Simulation summary

intermetallic Sr$_{2}$AuIn$_{7}$ (space group P4mm, no. 99), neutral point defect $\mathrm{B_{i}}$, 30-atom host supercell, chemical potentials taken from the elemental phases by r²SCAN -> formation energy E$_{f}$ 2.9 eV
NbTeBr$_{3}$ (space group P2/c, no. 13), neutral point defect $\mathrm{Nb_{Te}}$, 40-atom host supercell, chemical potentials taken from the elemental phases by r2SCAN+D3(BJ)-ATM (remark: doubtful: it includes the strain energy of another functional's geometry) -> formation energy E$_{f}$ 0.6 eV
intermetallic SrMg$_{2}$Pd (space group Cmcm, no. 63), neutral point defect $\mathrm{V_{Sr}}$, 32-atom host supercell, chemical potentials taken from the elemental phases by r2SCAN+D3(BJ)-ATM+SOC (remark: doubtful: it includes the strain energy of another functional's geometry) -> formation energy E$_{f}$ 2.4 eV
titanium molybdenum niobium carbide (TiMo$_{2}$NbC$_{4}$) (space group P-1, no. 2), neutral point defect $\mathrm{Nb_{Mo}}$, 32-atom host supercell, chemical potentials taken from the elemental phases by PET-OMat-S (machine-learned potential) -> formation energy E$_{f}$ -1.0 eV
Hf$_{3}$ZrC$_{2}$Te$_{2}$ (space group P3m1, no. 156), neutral point defect $\mathrm{N_{i}}$, 32-atom host supercell, chemical potentials taken from the elemental phases by r²SCAN -> formation energy E$_{f}$ 1.0 eV
intermetallic YRuIn$_{3}$ (space group Pm-3m, no. 221), neutral point defect $\mathrm{Ru_{In}}$ (14-fold site), 30-atom host supercell, chemical potentials taken from the elemental phases by GGA-PBEsol (remark: doubtful) -> formation energy E$_{f}$ 1.6 eV
MnRh$_{2}$TeO$_{8}$ (space group P2/m, no. 10), neutral point defect $\mathrm{V_{O}}$ (next to 2 Rh and 1 Te), 24-atom host supercell, chemical potentials taken from the elemental phases by r²SCAN -> formation energy E$_{f}$ 2.6 eV
intermetallic Y$_{4}$Ga$_{3}$Al (space group Pmm2, no. 25), neutral point defect $\mathrm{Y_{Ga}}$ (site 3 of 3), 32-atom host supercell, chemical potentials taken from the elemental phases by LDA (remark: doubtful: it includes the strain energy of another functional's geometry) -> formation energy E$_{f}$ 2.1 eV
intermetallic CaYIr$_{2}$Ga (space group C2, no. 5), neutral point defect $\mathrm{V_{Ga}}$, 35-atom host supercell, chemical potentials taken from the elemental phases by r²SCAN -> formation energy E$_{f}$ 2.8 eV
MgZn5O6 (space group P-4m2), neutral H interstitial, 48-atom cell, from the pure elements by LDA (remark: doubtful: it includes the strain energy of another functional's geometry) -> formation energy E$_{f}$ 0.9 eV
Sn$_{5}$Ge$_{6}$Si$_{5}$ (space group P3m1, no. 156), neutral point defect $\mathrm{V_{Sn}}$ (next to 3 Ge and 1 Si), 64-atom host supercell, chemical potentials taken from the elemental phases by LDA (remark: doubtful: it includes the strain energy of another functional's geometry) -> formation energy E$_{f}$ 2.4 eV
intermetallic RuCu$_{3}$Al$_{4}$ (space group P4/mmm, no. 123), neutral point defect $\mathrm{Cu_{Ru}}$, 32-atom host supercell, chemical potentials taken from the elemental phases by rev-vdW-DF2 (remark: doubtful: it includes the strain energy of another functional's geometry) -> formation energy E$_{f}$ 0.9 eV
lanthanum gold aluminum silicide (La$_{2}$Au$_{3}$Al$_{4}$Si$_{2}$) (space group Cmmm, no. 65), neutral point defect $\mathrm{La_{i}}$, 33-atom host supercell, chemical potentials taken from the elemental phases by r²SCAN -> formation energy E$_{f}$ 2.6 eV
vanadium tantalum niobium carbide (VTa$_{4}$NbC$_{6}$) (space group P3m1, no. 156), neutral point defect $\mathrm{Vac_{Ta}}$ (site 1 of 4), 48-atom host supercell, chemical potentials taken from the elemental phases by r2SCAN+SOC (remark: doubtful: it includes the strain energy of another functional's geometry) -> formation energy E$_{f}$ 4.7 eV
RhAl5 (space group I4/mcm), neutral Al vacancy (2-fold site), 48-atom cell, Al-rich by SevenNet-l3i5 (machine-learned potential) -> formation energy E$_{f}$ 0.9 eV
intermetallic Zr$_{3}$PdZn$_{8}$ (space group Cm, no. 8), neutral point defect $\mathrm{V_{Zn}}$ (site 1 of 4), 36-atom host supercell, chemical potentials taken from the elemental phases by r²SCAN -> formation energy E$_{f}$ 1.0 eV
calcium iridium oxide (Ca$_{2}$IrO$_{4}$) (space group Cmmm, no. 65), neutral point defect $\mathrm{V_{O}}$ (5-fold site), 28-atom host supercell, chemical potentials taken from the elemental phases by LDA (remark: doubtful: it includes the strain energy of another functional's geometry) -> formation energy E$_{f}$ 5.0 eV
In5AlAsSb5 (space group Cm), neutral Sb vacancy (site 3 of 5), 36-atom cell, from the pure elements by optB88-vdW (remark: doubtful: it includes the strain energy of another functional's geometry) -> formation energy E$_{f}$ 2.3 eV
Ni5AgIn9 (space group P31m), neutral In vacancy (next to 1 Ag, 6 In and 5 Ni), 30-atom cell, from the pure elements by HSE (remark: doubtful: it includes the strain energy of another functional's geometry) -> formation energy E$_{f}$ 1.7 eV
CoPd2Ni9 (space group P4/mmm), neutral Pd vacancy, 48-atom cell, from the pure elements by GGA-PBEsol -> formation energy E$_{f}$ 1.7 eV
Pb2Ti4O9F2 (space group C2/m), neutral O vacancy (site 3 of 5), 34-atom cell, from the pure elements by GGA-PBEsol -> formation energy E$_{f}$ 5.1 eV
intermetallic Zr$_{3}$Fe$_{2}$Rh (space group P4/mmm, no. 123), neutral point defect $\mathrm{V_{Zr}}$ (next to 8 Fe and 6 Zr), 24-atom host supercell, chemical potentials taken from the elemental phases by r2SCAN+rVV10 -> formation energy E$_{f}$ 4.0 eV
intermetallic ScRhCu$_{2}$ (space group P4/mmm, no. 123), neutral point defect $\mathrm{V_{Sc}}$, 32-atom host supercell, chemical potentials taken from the elemental phases by PET-OMAD-S (machine-learned potential) -> formation energy E$_{f}$ 3.3 eV
intermetallic SrIr$_{2}$In$_{9}$ (space group P6/mmm, no. 191), neutral point defect $\mathrm{In_{Ir}}$, 36-atom host supercell, chemical potentials taken from the elemental phases by HSE (remark: doubtful: it includes the strain energy of another functional's geometry) -> formation energy E$_{f}$ 2.9 eV
Al$_{4}$CN$_{2}$O (space group I-42m, no. 121), neutral point defect $\mathrm{V_{C}}$, 40-atom host supercell, chemical potentials taken from the elemental phases by GGA-PBEsol -> formation energy E$_{f}$ 3.7 eV
intermetallic Pd$_{2}$Au$_{5}$Ag (space group Pbam, no. 55), neutral point defect $\mathrm{V_{Pd}}$, 32-atom host supercell, chemical potentials taken from the elemental phases by MACE-MPA-0 (machine-learned potential) -> formation energy E$_{f}$ 0.9 eV
Cd$_{3}$Zn$_{2}$S$_{2}$Te$_{3}$ (space group Cm, no. 8), neutral point defect $\mathrm{H_{i}}$, 30-atom host supercell, chemical potentials taken from the elemental phases by PET-OMat-S (machine-learned potential) -> formation energy E$_{f}$ 0.7 eV
intermetallic VMo$_{7}$ (space group R-3m, no. 166), neutral point defect $\mathrm{Vac_{V}}$, 32-atom cell, V-rich growth conditions by MACE-MPA-0 (machine-learned potential) -> formation energy E$_{f}$ 3.5 eV
intermetallic Ti$_{5}$Co$_{6}$Cu (space group C2/m, no. 12), neutral point defect $\mathrm{V_{Co}}$ (14-fold site), 24-atom host supercell, chemical potentials taken from the elemental phases by PET-OMat-S (machine-learned potential) -> formation energy E$_{f}$ 1.1 eV
intermetallic BaPdZnAl (space group R3m, no. 160), neutral point defect $\mathrm{Zn_{Al}}$, 32-atom host supercell, chemical potentials taken from the elemental phases by r2SCAN+SOC -> formation energy E$_{f}$ 0.3 eV
scandium indium nitride (Sc$_{4}$In$_{3}$N$_{7}$) (space group Imm2, no. 44), neutral point defect $\mathrm{H_{i}}$, 28-atom host supercell, chemical potentials taken from the elemental phases by HSE (remark: doubtful: it includes the strain energy of another functional's geometry) -> formation energy E$_{f}$ 1.8 eV
hafnium titanium nitride (Hf$_{5}$TiN$_{6}$) (space group P2/m, no. 10), neutral point defect $\mathrm{V_{Hf}}$ (site 3 of 3), 24-atom host supercell, chemical potentials taken from the elemental phases by r²SCAN -> formation energy E$_{f}$ 2.3 eV